DFT results

At the r2SCAN level, a (11-20) slab of Cd3Hg2S2Te3 (R3m) (film thickness 4.4 Å) shows a VBM depth below vacuum of 5.60 eV.
At the LDA level, a (101) slab of Ag2HgI4 (I-42m) (film thickness 22.6 Å) shows a VBM depth below vacuum of 6.08 eV.